DFT results

Compound  Space group  Case  Method  Remark  Result  measured
W12O32N  Amm2  wavelength: 555, thickness: 200  r2SCAN, for the best-conducting or the mean polarisation  -  energy ħω_pl of the lowest plasma resonance (highest-conductivity or mean polarisation) 1.77 eV  -
manganese metavanadate (MnV2O6)  #136  -  r2SCANh  -  maximum local moment m_max 2.66 Bohr magnetons; Js 0.68 T; energy of the lowest non-ferromagnetic order relative to the ferromagnetic state 8 meV per magnetic atom  -
Th3As4  I-43d  carriers: electrons  PBEsol, with HSE06's band energies  -  electron mobility μe along the most favorable axis, from full electron–phonon matrix elements 570 cm²/(V s); electron weighted mobility μw (mobility × DOS mass^(3/2)) 190 cm²/(V s); electron momentum scattering time 100 fs; thermopower magnitude at an electron density of 10¹⁸ cm⁻³ from the same model 370 μV/K; share of electron resistivity from LA and TA phonon scattering (nearest 5%) 5 %; conduction-band density-of-states mass from the HSE06 band structure 0.48 mₑ  -
lanthanum tantalum vanadium oxide La3TaV2O9  #14  -  r2SCAN+U  -  mass per unit volume 7.21 g/cm^3; decomposition energy (negative if stable) -2 meV/atom  -
potassium magnesium scandium sulfide KMg2ScS4  #164  (01-14) surface plane  r²SCAN  -  specific surface energy 0.58 J/m2  -
silver copper indium sulfide AgCuIn2S4  #4  -  r²SCAN  -  calculated Eg^dir 0.51 eV  -
chalcopyrite lithium thioindate  -  -  r²SCAN  -  mass per unit volume 3.38 g/cm^3; decomposition energy (negative if stable) -62 meV/atom; energy of cohesion 3.60 eV atom⁻¹  LiInS2 (Pna21): density = 3.52 g/cm³ (single crystal, as-grown, yellowish)
lithium copper tantalum telluride Li2CuTaTe4  #111  -  r²SCAN  -  calculated Eg 1.59 eV  -
HfVP  Pnma  spin-orbit: if heavy  the Boltzmann equation for a metal (r2SCAN, scaled by Ziman's formula, with PBEsol's spin-orbit correction)  -  r2SCAN Ziman electron-phonon resistivity at 77 K, SOC-corrected where applicable 4.56 uOhm cm  -
scandium gallium sulfide ScGaS3  #169  -  r²SCAN  -  G 15 GPa; Young's modulus 37 GPa  -
Ga4Si3P3N13  #218  -  first-order quasi-harmonic phonons in HSE06 (with r2SCAN's k-mesh correction)  -  vibrationally corrected HSE06 volume V at room temperature 11.29 Å³/atom; proportion of the positive thermal expansion contribution cancelled by negative-Grüneisen phonons at room temperature in HSE06 7 %; linear thermal expansion coefficient along the a axis at room temperature (HSE06) 2.5 ppm/K; thermal expansion coefficient along the b axis at room temperature (HSE06) 2.5 ppm/K; thermal expansion coefficient along the c axis at room temperature (HSE06) 2.5 ppm/K; lowest eigenvalue of the HSE06 thermal expansion tensor αij at room temperature 2.5 ppm/K  -
MgPd2Sn  Fm-3m  (111) surface  r²SCAN  -  work function Φ 3.62 eV  -
TiVO4  Cmmm  (010) surface  GGA-PBEsol  -  work function Φ 5.29 eV  -
Bi3Os2ReO11  Pnnn  -  r²SCAN  -  bulk modulus B 176 GPa  -
MgNiO3  R-3  -  r2SCAN+U  -  mass per unit volume 4.68 g/cm^3; decomposition energy (negative if stable) 78 meV/atom  -
AgBi4Rh7SnSe11  #146  -  r2SCAN+rVV10  -  mass per unit volume 9.05 g/cm^3; energy of cohesion 4.12 eV atom⁻¹  -
LiFe5O8  P4332  -  r2SCAN with the gap of HSE06, with independent particles  -  optical constant k of the film at 193 nm 1.49; film RI at 193 nm 1.88  -
Si2As2Te5  P-3m1  -  r2SCAN+D4  -  net magnetic moment μ 0.00 μB/atom  -
cesium zinc indium arsenide CsZnInAs2  #66  -  HSE06+D3  -  formation energy -0.46 eV atom⁻¹  -
Ca6La6ScGa6Al6Hf6SbO48  R-3  -  TASK  -  calculated Eg^dir − Eg (TASK) 0.05 eV  -
Be10Si3O16  #81  -  HSE  -  calculated Eg^dir 8.46 eV  -
La4LuBiV6O24  #119  -  r²SCAN  -  mass per unit volume 5.12 g/cm^3; decomposition energy (negative if stable) 14 meV/atom; energy of cohesion 6.36 eV atom⁻¹  -
Be3SiAs2Se2  #26  -  HSE06 with spin-orbit coupling where it matters, over all directions  -  me* 0.32 mₑ  -
BeGaBSe4  #82  temperature: 300  Boltzmann equation in r2SCAN+rVV10  -  isotropically averaged lattice contribution to the thermal conductivity at room temperature (vdW-corrected r2SCAN) 15.7 W m⁻¹ K⁻¹; lattice thermal conductivity along the least conductive direction at room temperature (BTE, r2SCAN) 13.61 W m⁻¹ K⁻¹; ratio of largest to smallest principal lattice thermal conductivity at room temperature from the phonon Boltzmann equation at the r²SCAN level 1.47; ⟨Γ/ω⟩ (phonon BTE, r2SCAN, 300 K) 0.49 %; off-diagonal share of the lattice thermal conductivity at room temperature from r2SCAN Boltzmann transport 0.34 %  -
copper manganese titanium oxide Cu2MnTi2O8  #12  -  r2SCAN+U, with HSE06's ε∞  -  low-frequency dielectric constant 21.6  -
cesium barium tungsten oxide Cs2BaW2O8  #15  -  r²SCAN  -  mass per unit volume 5.72 g/cm^3; decomposition energy (negative if stable) -1 meV/atom; energy of cohesion 5.84 eV atom⁻¹  -
Cs3Rb5(SeH)4I4  #160  -  r2SCAN+rVV10  -  mass per unit volume 3.58 g/cm^3; decomposition energy (negative if stable) 28 meV/atom; energy of cohesion 2.81 eV atom⁻¹  -
CaNd3Sc4Te8  R-3m  -  r2SCAN, from the optical spectrum  -  plasma frequency ωp of the free electrons 3.92 eV  -
Li3MgGeP3  #8  bands: hse06, direction: fastest, kelvin: 300, field: 100, length: 50  ensemble Monte Carlo (on r2SCAN's valleys corrected by HSE06)  with couplings borrowed from higher states, still rising where the simulation ends  electron peak velocity v_peak 1.86 10⁷ cm/s  -
calcium platinum sulfide CaPt3S4  #223  -  r²SCAN  -  G 43 GPa; Young's modulus 116 GPa  -
AlSi4C4N  Cmc21  -  MPB, on r2SCAN with the gap of HSE06  -  minimum wavelength for anomalous GVD in a waveguide 502 nm  -
MgZnSiO4  Imma  temperature: 300, grain: 20, mass of: Zn, mass: 24.3  Boltzmann equation in PET-MAD, on a structure that the potential relaxed and DFT didn't, with Zn's mass set to 24.3  -  orientationally averaged κph at room temperature from the BTE with a machine-learned force field and an artificial mass for one element 18.35 W m⁻¹ K⁻¹; largest principal value of the MLIP-BTE lattice thermal conductivity tensor at room temperature after mass substitution on one element 18.88 W m⁻¹ K⁻¹; lowest directional κL at room temperature from the phonon Boltzmann transport equation using a machine-learning interatomic potential, with one element's mass modified 17.49 W m⁻¹ K⁻¹; κL,max/κL,min at room temperature with the mass of one element altered (MLIP, BTE) 1.08; average κL at room temperature without isotope scattering (MLIP, BTE, one element's mass altered) 18.67 W m⁻¹ K⁻¹; MLIP-BTE average phonon linewidth normalized by frequency at room temperature with mass substitution on one element 1.42 %  -